r²SCAN+D3(BJ) predicts that a two-dimensional crystal of W2Mo3S2Se8 (Cm, No. 8) (1-layer) has a hole effective mass mh* harmonically averaged over directions of 0.521 m0. DFT-r2SCAN predicts that SrPd3Cu2 (P6/mmm) has an average DOS within approximately ±0.4 eV of the Fermi level of 0.460 states/eV per atom. DFT-PBEsol gives Sr2Ca2SbBiO (I4mm, No. 107) a hole effective mass mh* harmonically averaged over directions of 0.223 m0, an arithmetic mean of the Voigt and Reuss shear moduli of 32.18 GPa, a Hill-averaged Young's modulus of 78.59 GPa, a single-crystal elastic constant C11 of 94.57 GPa and a single-crystal elastic constant C12 of 30.75 GPa. DFT-PBEsol gives a neutral Al-on-P antisite in Al4PAs3 (I-42m) (64-atom cell) a cell spin magnetic moment of 2 μ_B and a maximum site-projected spin moment of 0.324 μ_B. DFT-r2SCAN predicts that Pb_Sc (site 2 of 5) in YSc5InN7 (R3m, No. 160) (1 out of 15) has a calculated largest Eg near the Fermi energy of 0.691 eV and a calculated ε(lowest unoccupied) − ε(highest occupied) of 0.171 eV. DFT-PBEsol gives NbMoHfTiO8 (P2, No. 3) an average DOS within approximately ±0.4 eV of the Fermi level of 0.357 states/eV per atom, a spin polarization near the Fermi level of 54.99 %, a maximum site-projected spin moment of 1.831 μ_B and a formation energy referenced to the C222 phases of NbMoTi2O8 and NbMoHf2O8 of 3.266 meV atom⁻¹. DFT-HSE06 gives neutral Vac_S (site 2 of 4) in ZrWMo2S8 (P-6m2, No. 187) (36-atom cell, chemical potentials of the pure elements) (remark: doubtful: it includes the strain energy of another functional's geometry) an energy of formation of 3.67 eV. DFT-PBEsol predicts that MgZr3Co2(110) surface (P4/mmm, No. 123) (film 6.5 angstroms in thickness) has a γ_surf of 1.42 J/m². PET-MAD-S 1.6 (machine-learned potential) predicts that La6Te3SeS2 (C2/m, No. 12) has an arithmetic mean of the Voigt and Reuss shear moduli of 31.40 GPa, a Hill-averaged Young's modulus of 81.36 GPa, a VRH Poisson's ratio of 0.295, a longitudinal sound speed in the polycrystalline material of 4.160 km/s, a transverse wave speed cT in a polycrystalline solid of 2.241 km/s and an elastic-constant Debye temperature TD of 239.5 K. Experimentally, HfS3 (P21/m) has an optical gap of 2.8 eV (ZrSe3 type, optical absorption). DFT-HSE06 predicts that hafnium trisulphide (P21/m, No. 11) has a calculated largest Eg near the Fermi energy of 1.964 eV and a calculated ε(lowest unoccupied) − ε(highest occupied) of 1.964 eV. DFT-PBEsol gives a thin film exposing the (110) face of CaPdBi (~7 Å thick, outermost Ca replaced by Sr) a calculated Eg of 0.00 eV. EV93 predicts that RbCl2F(110) surface (P4/mmm, No. 123) (film 14.0 angstroms in thickness) has an electron affinity of 3.10 eV. AM05 gives Ni_Cu in LaYCu2 (Fm-3m, No. 225) (1 out of 16) an average DOS within approximately ±0.4 eV of the Fermi level of 0.889 states/eV per atom. DFT-HSE06 gives neutral Vac_Se (site 1 of 2) in a sheet of NbSe2I2 (supercell of 30 atoms) (remark: doubtful) an electron affinity of 3.73 eV. DFT-PBEsol gives neutral Vac_Ba in BaSn2Ge2 (I4/mmm, No. 139) (supercell of 25 atoms) an average DOS within approximately ±0.4 eV of the Fermi level of 0.423 states/eV per atom. DFT-PBEsol gives PtAu5Cu6(001) surface (Immm, No. 71) (film 5.9 angstroms in thickness) a work function of 5.02 eV. DFT-HSE06 gives Zn6S3Se2Te (C222, No. 21) a calculated largest Eg near the Fermi energy of 2.541 eV and a calculated ε(lowest unoccupied) − ε(highest occupied) of 2.541 eV. DFT-PBEsol gives S substituting for O (2-fold site) in K2H6CoP2O8 (C2/m) (1 in 16) a cell spin magnetic moment of 6 μ_B and a maximum site-projected spin moment of 2.578 μ_B. Measurements on bulk CdAs2 (I4122) find a band gap of 1.0 eV (approximate value, crystalline). DFT-HSE06 gives cadmium diarsenide(100) surface (P21/c, No. 14) (film 9.6 angstroms in thickness) a calculated Eg of 1.18 eV. EAM (force field) predicts that the (010) surface of Au3Ag4 (Immm) (4.1 Å film) has a γ_surf of 1.02 J/m². DFT-r2SCAN gives WIrRh(010) surface (P21/m, No. 11) (film 10.8 angstroms in thickness) an average DOS within approximately ±0.2 eV of the Fermi level of 0.955 states/eV per atom. When Pt (Fm-3m) is measured, the work function is 5.32 eV (Richardson plot, thermionic emission). DFT (LDA) predicts that the (311) surface of Pt (Fm-3m) (3.5 Å film) has a work function of 5.77 eV. TM predicts that Ca5Au4Ge (P4/mmm, No. 123) has an average DOS within approximately ±0.2 eV of the Fermi level of 0.578 states/eV per atom. DFT-HSE06 predicts that Ir substituting for Nb in palmierite-type Ba3Nb2O8 (R-3m) (1 in 4) (remark: doubtful) has a substitution energy E_sub of 9.48 eV. DFT-PBEsol gives Si2GeSn(100) surface (Ama2, No. 40) (H-terminated 6.0 Å slab) an electron affinity of 3.52 eV. DFT-PBEsol predicts that a thin film exposing the (11-20) face of TaMo2C (~8 Å thick, indexed on the ordered crystal's axes, outermost Mo replaced by W) has a work function of 4.22 eV. OFR2 predicts that Yb2PdPt5 (I4/mmm, No. 139) has a formation energy from the elements of -0.87 eV atom⁻¹. PBEsol+DMFT gives MgNi4P2(11-20) surface (R-3m, No. 166) (film 3.8 angstroms in thickness) a largest local d moment surviving at long times in the paramagnet of 0.089 μ_B, a largest instantaneous d-shell magnetic moment of 0.978 μ_B and a mass enhancement factor of 1.372. DFT-HSE06 gives Se_F (site 1 of 3) in monoclinic sodium hexafluoroscandate (1 out of 24) a cell length a of 5.781 Å, a b lattice parameter of 5.902 Å, a length of lattice vector c of 9.981 Å, a mean dopant–neighbour distance over the 3 closest atoms of 2.682 Å and a change in cell volume per atom of 5.125 %. DFT-PBEsol gives Bi substituting for Al in wurtzite AlN (P63mc) (1 in 36) a substitution energy E_sub of 6.87 eV. PBEsol+DMFT predicts that Fe substituting for Co in CoS (P-3m1) (1 in 18) has a largest local d moment surviving at long times in the paramagnet of 0.697 μ_B and a largest instantaneous d-shell magnetic moment of 1.772 μ_B. DFT-HSE06 predicts that a neutral N interstitial in Ti2CrCN2 (Immm) (30-atom cell, from the pure elements) (remark: doubtful: it includes the strain energy of another functional's geometry) has an energy of formation of 4.00 eV.